First-principles data

Q: What does r²SCAN+rVV10 on rescaled r²SCAN geometries give for an interstitial Cl atom in copper (Cu) in Fm3̄m (most favorable site, Cl 6-fold coordinated to Cu, μ_Cl referenced to HCl consumed and H₂ formed) (remark: not checked against measurements; the small cell strains the interstitial, raising its energy)?
A: The energy of solution ΔE_sol (ZPE not included) is 5.08 eV and the impurity solution energy after r2SCAN zero-point correction is 5.09 eV.

Task: estimate the r²SCAN+rVV10 result for one H2O molecule in bridged organosilica glass (SiCOH) with 25% CH₂ and 75% O bridges (simulated as Si₃₂C₁₆O₄₈H₃₂) (most favorable site in one cell, center to nearest glass atom 2.19 Å before insertion, shortest contact after insertion 1.96 Å for H–O) (remark: not checked against measurements; the glass is a bond-switching model).
Answer: incorporation energy E_inc (free-gas reference, negative means bound) -0.53 eV and zero-point energy correction to the solution energy 0.09 eV

Task: estimate the r2SCAN result for a Ru substitutional on Co in cobalt disilicide (CoSi₂) in Fm3̄m (chemical potentials bounded by the elemental phases or spontaneous vacancy formation, competing compounds not considered) (remark: not checked against measurements).
Answer: heat of solution of bulk ruthenium at the Co-rich limit 0.68 eV and heat of solution of bulk ruthenium at the Si-rich limit -0.55 eV

Q: What does HSE06 on r²SCAN geometries give for one extra Li atom in porous carbon-doped silicon oxide (SiCOH) with two methyl groups for each three Si (charge state q = 0, lowest-energy site per supercell, averaged over supercells) (remark: not checked against measurements; the glass is a bond-switching model)?
A: The E_sol (ref. free Li atom) is -0.47 eV.

Task: estimate the r²SCAN+rVV10 on rescaled r²SCAN geometries result for interstitial O in W in Pm-3n (most stable site, O next to 5 W, O taken from H2O with release of H2) (remark: the same calculation in r2SCAN missed its lab check on heats of solution).
Answer: energy of solution ΔE_sol (ZPE not included) 2.01 eV and impurity solution energy after r2SCAN zero-point correction 1.82 eV

Task: estimate the PBE0-D3(BJ) on r²SCAN+rVV10 geometries result for one Ne atom in hydrogenated amorphous Si network (H₁₂Si₁₀₈) in which 10% of the atoms are H (most favorable site in one cell, center to nearest glass atom 2.9 Å before insertion, shortest contact after insertion 2.96 Å for Ne–Si) (remark: not checked against measurements; a learned potential made the glass).
Answer: incorporation energy E_inc (free-gas reference, negative means bound) 0.17 eV

Q: What does r²SCAN on r²SCAN+rVV10 geometries give for one Ne atom in low-density SiO₂ glass (most favorable site in one cell, center to nearest glass atom 3 Å before insertion, shortest contact after insertion 3.01 Å for Ne–O) (remark: not checked against measurements; the glass is a bond-switching model)?
A: The incorporation energy E_inc (free-gas reference, negative means bound) is -0.06 eV.

Q: What does rev-vdW-DF2 on r²SCAN+rVV10 geometries give for one HF molecule in BPSG dielectric containing three boron and two phosphorus atoms per 14 silicon atoms (represented by Si₂₈B₆P₄O₇₅) (most favorable site in one cell, center to nearest glass atom 2.52 Å before insertion, shortest contact after insertion 1.61 Å for H–O) (remark: not checked against measurements; the glass is a bond-switching model; for the intact gas, which may also react with the glass)?
A: The incorporation energy E_inc (free-gas reference, negative means bound) is -0.61 eV.

Q: What does r2SCAN give for N trapped at a vacancy in Al in Fm-3m (N next to 4 Al, including the vacancy's formation, N taken from NH3 with release of H2) (remark: not checked against measurements; a site further from the vacancy may bind it more)?
A: The energy of solution ΔE_sol (ZPE not included) is 0.95 eV and the dissolution energy including zero-point vibrational energy is 0.54 eV.

Q: What does r2SCAN give for the V_Al–Br complex in copper dialuminide (CuAl₂) in I4/mcm (Br neighboring 6 Al and 4 Cu, vacancy creation included, reference states: Br₂(g) for added Br, elemental aluminum for removed Al) (remark: not checked against measurements)?
A: The energy of solution ΔE_sol (ZPE not included) is 1.88 eV and the dissolution energy including zero-point vibrational energy is 1.89 eV.

Task: estimate the PBEsol on r²SCAN geometries result for an excess Cu atom in non-crystalline TiN (relaxed from the largest voids, site-averaged) (remark: not checked against measurements; a learned potential made the glass; the glass settled further at some sites).
Answer: formation energy in the Cu-rich limit (bulk Cu reference) 0.96 eV

Q: What does PBEsol on r²SCAN geometries give for Al on N's site in Ti2N in P42/mnm (rich limits set by the pure elements or spontaneous vacancies, ignoring other compounds) (remark: not checked against measurements)?
A: The heat of solution of bulk aluminum at the Ti-rich limit is 3.51 eV and the heat of solution of bulk aluminum at the N-rich limit is 7.93 eV.